the manganese nickel gallium nitride Mn2NiGaN (space group P4/mmm) was studied in PW91, where its density of states within about 0.2 eV of the Fermi level equals 0.557 states/eV per atom, its spin polarisation near the Fermi level equals 0.87 % and its largest spin moment on one atom equals 1.550 μB.